{"compound": "YSnS2", "space_group": "R-3m", "method": "r2SCAN+rVV10", "middle principal plasma frequency normalised by the highest": 1, "solar absorption efficiency of a flat surface [%]": 62, "T_vis (daylight, 200 nm thick film) [%]": 3, "plasmonic figure of merit −ε′/ε″ at 555 nm": 0.00, "optical reflectivity at a wavelength of 555 nm [%]": 21, "polarization-dependent reflectance difference (555 nm) [points]": 21}